Pca2₁ Hf0.5Zr0.5O2 with 12.5% Gd on cation sites and 6.25% F on anion sites, at zero stress, single quasirandom Hf14Zr14Gd4O60F4 supercell without domain walls, tensor axes: 1 long axis, 3 along P (P = 0 in fluorite) by r2SCAN+rVV10 (remark: not checked against measurements) => stiffness matrix element C44 85 GPa, stiffness matrix element C55 84 GPa, stiffness matrix element C66 116 GPa
Pca2₁ Hf0.5Zr0.5O2 with Sr on 6.25% and Ta on 12.5% of the cation sites, at zero stress, single quasirandom Hf13Zr13Ta4Sr2O64 supercell without domain walls, tensor axes: 1 long axis, 3 along P (P = 0 in fluorite) by HSE06 (remark: not checked against measurements) => stiffness matrix element C44 82 GPa, stiffness matrix element C55 63 GPa, stiffness matrix element C66 104 GPa
Pca2₁ HfO2 with Y on 6.25% and W on 3.12% of the cation sites, at zero stress, single quasirandom Hf29Y2WO64 supercell without domain walls, tensor axes: 1 long axis, 3 along P (P = 0 in fluorite) by LDA (remark: not checked against measurements) => stiffness matrix element C44 93 GPa, stiffness matrix element C55 97 GPa, stiffness matrix element C66 137 GPa
Pca2₁ ZrO2 with 3.12% V on cation sites and 1.56% N on anion sites, at zero stress, single quasirandom Zr31VO63N supercell without domain walls, tensor axes: 1 long axis, 3 along P (P = 0 in fluorite) by LDA (remark: not checked against measurements) => stiffness matrix element C44 80 GPa, stiffness matrix element C55 75 GPa, stiffness matrix element C66 122 GPa
polar orthorhombic (Pca21) Hf0.5Zr0.5O2 with Al on 6.25% of the cation sites and Cl on 3.12% of the anion sites, stress-free, one quasi-random Hf15Zr15Al2O62Cl2 cell, single domain, axis 1 the long one and 3 along the polarization as counted from fluorite by LDA (remark: not checked against measurements) => stiffness matrix element C44 87 GPa, stiffness matrix element C55 77 GPa, stiffness matrix element C66 117 GPa
polar orthorhombic (Pca21) ZrO2 with Y on 3.12% of the cation sites, Gd on 3.12% of the cation sites and compensating vacancies on 1.56% of the O sites, stress-free, one quasi-random Zr30YGdO63 cell, single domain, axis 1 the long one and 3 along the polarization as counted from fluorite by HSE06 (remark: not checked against measurements) => stiffness matrix element C44 83 GPa, stiffness matrix element C55 70 GPa, stiffness matrix element C66 107 GPa
polar o-Hf0.75Zr0.25O2 with 6.25% of the cations replaced by Al and 1.56% of the O sites left vacant as compensation, at zero stress, single quasirandom Hf23Zr7Al2O63 supercell without domain walls, tensor axes: 1 long axis, 3 along P (P = 0 in fluorite) by HSE06 (remark: not checked against measurements) => stiffness matrix element C44 78 GPa, stiffness matrix element C55 58 GPa, stiffness matrix element C66 100 GPa
Pca2₁ ZrO2 with 3.12% La on cation sites and 1.56% H on anion sites, at zero stress, single quasirandom Zr31LaO63H supercell without domain walls, tensor axes: 1 long axis, 3 along P (P = 0 in fluorite) by PBEsol (remark: not checked against measurements) => stiffness matrix element C44 81 GPa, stiffness matrix element C55 80 GPa, stiffness matrix element C66 114 GPa